Calculated properties

m-ZrO2, vacancy-Nb pair (V_{O}–Nb_{Zr}), ground-state configuration in each charge state | DD-r2SCAN (remark: not checked against measurements) | ΔV_rel (q = -1, EF = EV): 0.8 Å^3 | relaxation volume for q = -1, EF at the CBM: 0.5 Å^3
amorphous In-Ga-Zn oxide (In:Ga:Zn = 3:1:1), Ga atom (bonded to 5 O at 1.85 to 2.31 Å), defect-free, quenched sample 6 | r2SCAN meta-GGA (remark: such values missed their lab check; a learned potential made the glass) | ⁷¹Ga C_Q: -21.2 MHz | EFG asymmetry parameter η: 0.73
α-quartz SiO2(10-10) with 7.6 × 10¹⁴ vicinal silanols cm⁻², etch step (*O)2SiF2 + H2O(g) → (*O)SiF2(OH) + *OH (H2O breaking the Si-O back bond; once the site has reacted with 1 HF), periodic slab with a lateral area of 1.31 nm² | r2SCAN+rVV10 | change in outward dipole moment per cell from the initial surface to the adsorbed products: -0.23 e Å
Ga2O3 in the amorphous phase, metal with the most spin at an O vacancy (charge +1) | HSE06 on r2SCAN geometries (remark: not checked against measurements; a learned potential made the glass; this method's Ga and In couplings were 30 to 70% too small in two measured radicals; the isotropic part lacks core polarization; such forms are almost never the stable ones; some sites may ionize in a larger cell; some sites aren't minima in HSE06) | mean isotropic ⁶⁹Ga HFC over 36 sites where that is Ga: 2703 MHz | A_iso(⁶⁹Ga), minimum over 36 sites where that is Ga: 991 MHz | maximum Fermi contact coupling A_iso of ⁶⁹Ga over the 36 sites where that is Ga: 5423 MHz | 1σ scatter of the gallium-69 isotropic hyperfine interaction over 36 sites where that metal is Ga: 1079 MHz | isotropic ⁶⁹Ga hyperfine coupling (mean over the 9 sites where it's bonded to 4 O): 1918 MHz
Mg-doped Rh Σ5 (310)[001] symmetric tilt grain boundary (fcc), substituted for the most compressed Rh atom, one solute atom per 0.91 nm² of grain boundary | r2SCAN meta-GGA (remark: this method missed its lab check) | ΔE_seg (bulk Rh substitutional reference, negative = exothermic segregation): -0.06 eV
β-Si3N4(0001) with NH2 at 6.0 × 10¹⁴ cm⁻² and NH at 6.0 × 10¹⁴ cm⁻², reaction N-SiHCl2* + H → N-SiCl2* + H2 (hydrogen abstraction by a radical; following N-H* + SiHCl3 → N-SiHCl2* + HCl; the grafted Si is bonded to one NH of the surface), periodic cell with a 1.50 nm² cross section | rev-vdW-DF2//r2SCAN+rVV10 (remark: not checked against measurements) | E(separated products) − E(separated reactants): -0.84 eV | reaction energy ΔE from non-interacting reactants to adsorbed products, desorption not included: -0.90 eV | energy required to desorb the gaseous product: 0.05 eV
the aqueous cleavage of the Sn-O bond of Sn(OH)3-OIn(OH)2(H2O) (a cluster model of an oxide of In, Ga, Zn or Sn, such as IGZO or ITO) by OH⁻, 3 further explicit waters, etchant at 1 mol/L, hydrolysis | r2SCAN-D4/SMD//B3LYP-D4 (remark: this method missed its lab check; the metal has fewer neighbors than in many solids, so may react far more easily than its film; the metal may hold too few waters; ωB97M-V's barriers on metals are below measured ones; forms with a further bridge, which can be much lower, were left out) | Gibbs free energy barrier at 25 °C (largest rise from the reactants or any preceding minimum): 47.9 kJ mol⁻¹ | common logarithm of the transition-state theory (TST) rate per bond per second in 1 molar etchant at 25 °C: 4.4
polar orthorhombic Hf0.5Zr0.5O2 (space group 29) with cation-site Sc at 12.5% and compensating O vacancies on 3.12% of the O sublattice, uniform switching with polar-spacer interchange, (111) film, ε_biax = +2%, one quasirandom Hf14Zr14Sc4O62 cell | r2SCAN meta-GGA (remark: not checked against measurements; the polar phase is strongly distorted) | energy barrier for polarization reversal: 20.9 meV per formula unit | energy difference between the reversed and initial states at fixed dopant positions: 13.7 meV per formula unit | half the switched polarization along c: 32.9 μC cm⁻²
amorphous In-Ga-Zn-O (In:Ga:Zn = 2:1:2), O atom (neighbours Ga at 1.84 Å (which has 4 O), Zn at 1.97 Å (3 O), In at 2.08 Å (4 O); 2.7 Å from the defect) at an O vacancy holding one H (charge +1; as H on metal; the missing O was bonded to 2 In and 1 Zn; nearest metals In at 2.0 Å, Zn at 2.1 Å, In at 2.1 Å, Zn at 2.9 Å and Ga at 3.6 Å) | r2SCAN meta-GGA (remark: such values missed their lab check; a learned potential made the glass) | ¹⁷O NMR quadrupolar coupling parameter C_Q: 5.17 MHz | EFG asymmetry parameter η: 0.66
an interstitial N2 molecule in amorphous Ga-Zn oxide (Ga:Zn = 1:2), at a site beside a void where it rests at charge 0 as an N2 molecule, with N bonded to Zn at 2.42 Å, and N bonded to no metal, Fermi level at the conduction band minimum, against N2 gas | r2SCAN meta-GGA (remark: a learned potential made the glass; not checked against measurements; without dispersion; one site in one model) | ΔEf (charge 0): 0.57 eV
alpha-Al2O3 in R-3c, F on O's site next to a vacancy of O, net spin 1 μB at charge 0 and 0 μB at charge -1 | HSE06 hybrid DFT (remark: such barriers missed their lab check, and real ones can be far lower) | classical barrier for electron capture at charge state 0 (configuration-coordinate diagram): 0.01 eV | nonradiative electron capture barrier in the Marcus approximation, charge state 0 before capture: 0.01 eV
antimony adatom on zinc (0001) | transition-state theory on PBEsol with r2SCAN+rVV10's prefactor (remark: the same calculation in r2SCAN+rVV10 missed its lab check on barriers) | single-path hopping rate in the most favorable direction at 25 °C: 2.2e+10 s⁻¹ | single-path hopping rate in the most favorable direction at 100 °C: 5.4e+10 s⁻¹
Zr2Al2O7 glass, one H2 molecule, at one cell's bottleneck, in a ring of 2 Al, 3 Zr and 5 O atoms, centred 1.23 Å from the nearest atom of the undisturbed glass, closest contact H to O 1.71 Å | transition-state theory on r2SCAN+rVV10 (remark: not checked against measurements; a learned potential made the glass; bonds of the glass change; for the intact gas, which may also react with the glass; one of the path's saddles is unconfirmed, so the barrier may be too low; a lower path may be missing; uncertain by an order of magnitude or more; a real film may be far more permeable) | log10 permeability coefficient (mol m⁻¹ s⁻¹ Pa⁻¹) for that cell at 25 °C, dilute gas: -53.9 | log10 permeability coefficient (mol m⁻¹ s⁻¹ Pa⁻¹) for that cell at 200 °C, dilute gas: -39.0 | log10 permeability coefficient (mol m⁻¹ s⁻¹ Pa⁻¹) for that cell at 400 °C, dilute gas: -31.5
*CH3CH2OH → *CH3CH2O + *H on CH3*-precovered Ru(0001), 5.9 CH3* nm⁻², simulation cell of 1.02 nm² in the surface plane | harmonic transition-state theory on optB88-vdW//rev-vdW-DF2 (remark: the same calculation in rev-vdW-DF2 missed its lab check on clean surfaces' barriers; any barrier to entering the layer is left out) | log10 γ (reaction probability per gas-phase collision with the surface, no blocking by the layer, 300 °C): -2.2
α-Bi2Te3, Sb substitutional on Te, at the 6c position surrounded by 3 Bi and 2 Te atoms at 3.36 Å on average, taking μ from the elemental phases | r2SCAN+rVV10 with HSE06 band edges (remark: not checked against measurements) | formation energy with the Fermi level at midgap: 0.75 eV | stable charge state q at midgap EF: -1 e
the transition state of the gas-phase insertion CuI + SiCl2 → Cu(SiCl2I), singlet path, step 2 of 2 | ωB97X-D3(BJ) | interatomic distance R(Cu-I) for the bond cleaved during the reaction: 2.87 Å | bond order (Mayer) of the Cu–I bond broken on going from reactants to products: 0.25 | copper–silicon distance for the bond that the reaction forms: 2.20 Å | Mayer bond order of the Cu–Si bond formed in the reaction: 0.98 | silicon–iodine distance for the bond that the reaction forms: 2.54 Å | Mayer bond order of the Si–I bond formed in the reaction: 0.92